First-principles data

Calculations on LiInSnTe3Se [P1] with hybrid DFT (HSE06) yield an E_form of -0.56 eV atom⁻¹. With SOGGA11, we obtain for tetragonal Cu4As [I4/m] (-1.2% [110] uniaxial strain) a cell volume per atom of 13.6 A^3/atom. Calculations on trigonal Co2AlSi2 [P-3m1] with hybrid DFT (HSE06) yield a lowest optical phonon frequency at Γ (imaginary shown as negative) of 233.4 cm-1. Calculations on monoclinic HgTl2PbCl4 [C2/m] (-3% isotropic strain within the (100) plane) with GW (G0W0@HSE06) yield a computed energy gap of 3.18 eV. With MACE-MPA-0 (machine-learned potential), we obtain for tetragonal TaMoCo6 [P4/mmm] a cell volume per atom of 11.9 A^3/atom. Calculations on tetragonal calcium fluoroberyllate [I4_1/a] with r2SCAN+D3(BJ)-ATM yield a mean electronic dielectric constant ε_∞ of 2.139, an isotropically averaged refractive index n(λ → ∞) of 1.462 and a birefringence Δn (n_e − n_o) of 0.005. Experiment gives CaBeF4 (I41/amd) a refractive index of 1.393 (at 589 nm, greatest principal value). With GFN1-xTB (tight binding), we obtain for trigonal ordered In0.75Al0.25P0.5As0.5 [P3m1] (-4.5% [1-100] uniaxial strain, lateral dimensions fixed) a strain-induced change in total energy of 12.55 meV atom⁻¹ and a uniaxial normal stress (compression negative) of -2.886 GPa. Calculations on tetragonal Sr2CrO2Cl2 [I4/mmm] with DFT (r2SCAN) (remark: not the ground state) yield a cell volume per atom of 18.2 A^3/atom. With HISS, we obtain for hcp aluminum (-0.8% [0001] uniaxial strain) (remark: doubtful: the k-mesh, or the interpolation on it, may be too coarse) a DOS within ~0.2 eV of E_F of 0.351 states/eV per atom. Calculations on orthorhombic LaLu3Se4F4 [Imm2] with hybrid DFT (HSE06) yield a computed E_g^dir of 2.802 eV. With r2SCAN+SOC, we obtain for monoclinic SnPb2S2I2 [C2/m] a computed energy gap of 0.95 eV. Calculations on tetragonal RhPt [I4_1/amd] with hybrid DFT (HSE06) (remark: without LO-TO splitting) yield an ω_max(Γ) of 222 cm-1. Calculations on orthorhombic Nb2CN [Amm2] with DFT (r2SCAN) yield a DOS within ~0.4 eV of E_F of 0.365 states/eV per atom. Calculations on monoclinic Na2LiTaO4 [Cm] with HSE06+BSE yield an electron–hole binding energy of the lowest direct excitonic state of 1.427 eV and a 589 nm refractive index with excitonic contributions included of 1.961. Calculations on monoclinic HgBeZn2S2Se2 [P2] ([001]–[010] shear strain: +1.5%) with GW (G0W0@HSE06) yield a computed energy gap of 2.44 eV. With DFT (r2SCAN), we obtain for tetragonal calcium diazenide [I4/mmm] (in the unit cell of SrN2) an in-plane ρλ product of 16.11 10⁻¹⁶ Ω m² and an out-of-plane (c-axis) ρλ product of 7.704 10⁻¹⁶ Ω m². Calculations on SrZnSn [P63/mmc] with r2SCAN+SOC yield a DOS within ~0.2 eV of E_F of 0.208 states/eV per atom. Calculations on ScRuGe [P-62m] with HISS yield a DOS within ~0.2 eV of E_F of 0.103 states/eV per atom. With DFT (r2SCAN), we obtain for HfAgGa2 [P4/mmm] an E_form of -0.31 eV atom⁻¹. With PET-OMat-S (machine-learned potential), we obtain for tetragonal ordered AuNiAs0.5P0.5 [P4mm] a lowest optical phonon frequency at Γ (imaginary shown as negative) of 28.37 cm-1. Calculations on Ti2Pt2GeC [R3m] with EV93 (remark: doubtful) yield a mean electronic dielectric constant ε_∞ of 20.35 and an isotropically averaged refractive index n(λ → ∞) of 4.511. Calculations on orthorhombic TaNb2MoP4 [Pmm2] with DFT-PBEsol yield a θ_D from elastic constants of 540.0 K. Calculations on tetragonal ordered GaP0.25As0.5Sb0.25 [I-4] (-2% [110] uniaxial strain) with SevenNet-0 (machine-learned potential) yield a cell volume per atom of 24.0 A^3/atom. With DFT-PBEsol, we obtain for monoclinic PdV2O6 [C2/m] a conduction-band effective mass of 1.74 m₀.